[DFT (r2SCAN)] Li4Pt2AlGe (P-4m2): unsigned quadrupole coupling constant (QCC) of Ge = 5.67 MHz, highest NQR transition frequency for Ge = 0.946 MHz
[DFT (r2SCAN)] BaSrCa2Ag4 (R-3m): unsigned quadrupole coupling constant (QCC) of Sr = 4.00 MHz, highest NQR transition frequency for Sr = 0.667 MHz, V_zz(Ca) = 0.14 ×10²¹ V/m², EFG asymmetry parameter η at the Ca site = 0.00, unsigned quadrupole coupling constant (QCC) of Ca = 0.142 MHz, highest NQR transition frequency for Ca = 0.030 MHz
[DFT (r2SCAN)] CsBC3BrF9 (P213): unsigned quadrupole coupling constant (QCC) of B = 1.82 MHz, highest NQR transition frequency for B = 0.911 MHz, V_zz(C) = -5.51 ×10²¹ V/m², EFG asymmetry parameter η at the C site = 0.01, V_zz(Br) = 46.0 ×10²¹ V/m², EFG asymmetry parameter η at the Br site = 0.00
[DFT (r2SCAN)] TiTaMn2 (P4/mmm): unsigned quadrupole coupling constant (QCC) of Ta = 160 MHz, highest NQR transition frequency for Ta = 34.3 MHz, V_zz(Mn) = -0.08 ×10²¹ V/m², EFG asymmetry parameter η at the Mn site = 0.00, unsigned quadrupole coupling constant (QCC) of Mn = 0.676 MHz, highest NQR transition frequency for Mn = 0.203 MHz
[DFT (r2SCAN)] EuZn2Si2O7 (Cmcm): unsigned quadrupole coupling constant (QCC) of Zn = 4.58 MHz, highest NQR transition frequency for Zn = 1.36 MHz, V_zz(Si) = 3.26 ×10²¹ V/m², EFG asymmetry parameter η at the Si site = 0.43
[DFT (r2SCAN)] LaPd4Te2 (P42/mnm): unsigned quadrupole coupling constant (QCC) of Pd = 36.9 MHz, highest NQR transition frequency for Pd = 10.1 MHz, V_zz(Te) = -29.0 ×10²¹ V/m², EFG asymmetry parameter η at the Te site = 0.23
[r²SCAN+rVV10] LiLuP2S6 (C2/c): unsigned quadrupole coupling constant (QCC) of Lu = 620 MHz, highest NQR transition frequency for Lu = 128 MHz, V_zz(P) = -0.47 ×10²¹ V/m², EFG asymmetry parameter η at the P site = 0.84
[DFT (r2SCAN)] ThVO4F (C2/m): unsigned quadrupole coupling constant (QCC) of V = 6.40 MHz, highest NQR transition frequency for V = 1.35 MHz, V_zz(F) = 3.08 ×10²¹ V/m², EFG asymmetry parameter η at the F site = 0.57